Simulation summary

Sc2InGaO6 [R3] (-0.75% uniaxial strain along [11-20]) was studied in DFT (PBEsol), where its mean electron effective mass equals 0.42 m_e.
C8H6IN [P-1] was studied in rVV10, where its mean electron effective mass equals 2.43 m_e.
Within OFR2, C4H8N2O4 [C2/m] (+3.6% shear, axes [100] and [010]) (remark: doubtful) is found to have a mean electron effective mass of 1.84 m_e.
Within rVV10, C10H6S2 [P-1] is found to have a mean electron effective mass of 1.49 m_e.
Within DFT (PBEsol), Ba3La4O9 [R3] is found to have a mean electron effective mass of 0.56 m_e.
Within DFT (r2SCAN), AuTaBr6 [R-3] (at p = 8 GPa) is found to have a mean electron effective mass of 0.95 m_e.
C2H5O3Re [P21/c] (at 4.5 GPa) was studied in SCAN, where its mean electron effective mass equals 3.76 m_e.
Within DFT (r2SCAN), beta′-molybdenum trioxide is found to have a mean electron effective mass of 0.50 m_e.